Simulation summary

Formula, Case, Theory, Shortest bond length from Co to the ligand's ring N [Å], Longest bond length from Co to the ligand's ring N [Å], r_min(Co–O_water) [angstrom], Largest Co–Ow bond distance [angstrom]
uncharged aqueous species [Co(CH₂N₅)₂(H₂O)₄], "octahedral, quartet, ligand bound by 2 ring N; ligand, in any protonation state: 5-aminotetrazolate", B3LYP-D4/C-PCM with no outer waters, 2.078, 2.088, 2.159, 2.219